Simulation summary

crystal & space group & functional & K$_{0}$ [GPa] \\
\hline
tetragonal Na$_{4}$Cd$_{2}$Bi$_{2}$O & I4/mmm & r²SCAN+rVV10 & 32 \\
monoclinic BaPbSn & P2/m & r²SCAN+rVV10 & 37 \\
TaMoN & P4/nmm & r2SCAN meta-GGA & 323 \\
Tm2Te & P63/mmc & DFT (PBEsol) & 58 \\